First-principles data

triclinic C2H9N4O5P (P-1) / r2SCAN+rVV10 / G-modulus: 7.0 GPa / tensile modulus: 18.9 GPa / ν: 0.35 / density: 1.72 g/cm³ / modulus of hydrostatic compression: 17.0 GPa / universal anisotropy index (5G_V/GR + KV/KR − 6): 5.3